DFT results

HISS predicts that Sn5SiGe2 (space group Cm) has a formation energy referenced to the C2/m phases of Si3Ge and Sn3Ge of 26.51 meV atom⁻¹.